Calculated properties

DFT (r2SCAN) gives rhombohedral Sr₂MgAl₃ (R-3m, No. 166) a states at the Fermi level per eV per atom of its element (Sr 4d) of 0.55 and a states at the Fermi level per eV per atom of its element (Al 3p) of 0.51.

r2SCAN+rVV10 predicts that TiBi4 (P4/mcc) has a states at the Fermi level per eV per atom of its element (Ti 3d) of 1.05, a states at the Fermi level per eV per atom of its element (Bi 6s) of 0.036 and a states at the Fermi level per eV per atom of its element (Bi 6p) of 0.52.